Task: estimate the BEEF-vdW on rev-vdW-DF2 geometries result for an ordered monolayer of the amine C18H39N (R-NH2 → RNH2*, R = octadecyl) on clean Al(111) (1-molecule cell, 3.63 molecules/nm²) (remark: not checked against measurements; a thicker slab binds a little more weakly).
Answer: average reaction energy per adsorbate (uncoated surface and gas as reference, negative = favourable) -1.77 eV

Q: What does optB88-vdW on rev-vdW-DF2 geometries give for an ordered monolayer of the phosphonic acid C10H6F17O3P (R-PO(OH)2 → RPO3H* + H*, R = 1H,1H,2H,2H-perfluorodecyl, H* on a surface anion) on bare GaN(10-10) surface (1-molecule cell, 3.04 molecules/nm²) (remark: not checked against measurements; protons moved, so the layer isn't quite the equation's product)?
A: The average reaction energy per adsorbate (uncoated surface and gas as reference, negative = favourable) is -6.47 eV.

Q: What does r2SCAN+rVV10 on rev-vdW-DF2 geometries give for an ordered monolayer of the alkyne C10H18 (R-C≡CH → RCC* + ½ H2, R = octyl) on bare Rh(111) (4.6 molecules per nm², 2 per cell) (remark: not checked against measurements)?
A: The average reaction energy per adsorbate (uncoated surface and gas as reference, negative = favourable) is -2.84 eV and the surface work function prior to functionalisation is 5.25 eV.

Q: What does optB88-vdW on rev-vdW-DF2 geometries give for an ordered monolayer of the thiol C11H25NS (R-SH → RS* + H*, R = 11-aminoundecyl, H* on a surface anion) on bare rutile SnO2(110) (2.33 molecules per nm², 1 per cell) (remark: not checked against measurements; sensitive to the slab's thickness)?
A: The average reaction energy per adsorbate (uncoated surface and gas as reference, negative = favourable) is -3.32 eV.

Q: What does rev-vdW-DF2 give for an ordered monolayer of the sulfonic acid C8H18O3S (R-SO3H → RSO3* + ½ H2, R = octyl) on clean Au(111) (1-molecule cell, 3.43 molecules/nm²) (remark: not checked against measurements; without the herringbone reconstruction)?
A: The average reaction energy per adsorbate (uncoated surface and gas as reference, negative = favourable) is -0.64 eV, the areal reaction energy ΔE/A (uncoated surface and gas as reference, ΔE < 0 favorable) is -2.2 eV/nm² and the surface work function prior to functionalisation is 5.46 eV.

Q: What does rev-vdW-DF2 give for an ordered monolayer of the phosphonic acid C6H7O3P (R-PO(OH)2 → RPO3H* + ½ H2, R = phenyl) on clean Ir(111) (2-molecule cell, 5.24 molecules/nm²) (remark: not checked against measurements; a thicker slab probably binds a little more strongly)?
A: The average reaction energy per adsorbate (uncoated surface and gas as reference, negative = favourable) is -1.55 eV and the areal reaction energy ΔE/A (uncoated surface and gas as reference, ΔE < 0 favorable) is -8.1 eV/nm².

Q: What does BEEF-vdW on rev-vdW-DF2 geometries give for an ordered monolayer of the alkyne C14H26 (R-C≡CH → RCC* + ½ H2, R = dodecyl) on clean Ta(110) (2-molecule cell, 3.72 molecules/nm²) (remark: not checked against measurements)?
A: The average reaction energy per adsorbate (uncoated surface and gas as reference, negative = favourable) is -4.35 eV and the surface work function prior to functionalisation is 5.01 eV.

Task: estimate the BEEF-vdW on rev-vdW-DF2 geometries result for an ordered monolayer of the sulfonic acid C18H38O3S (R-SO3H → RSO3* + H*, R = octadecyl, H* on a surface anion) on bare β-Ga2O3(010) (2.91 molecules per nm², 2 per cell) (remark: not checked against measurements; the uncoated surface has a lower, rebuilt form).
Answer: average reaction energy per adsorbate (uncoated surface and gas as reference, negative = favourable) -3.77 eV